Simulation summary

formula & space group & functional & remark & top zone-centre optical mode [1/cm] \\
\hline
ordered Mg1.75Zn0.25Ge & P-43m & PBEsol+D3(BJ) & without LO-TO splitting & 335 \\